FrMgF3 (Pm-3m) by DFT-HSE06 => ε_inf 2.45, frequency of the softest optical mode at the Brillouin-zone center 138 1/cm, highest phonon frequency at Γ with the non-analytical term correction 408 1/cm
Hg2I3Br (Cm) by DFT-r2SCAN => ε_inf 4.81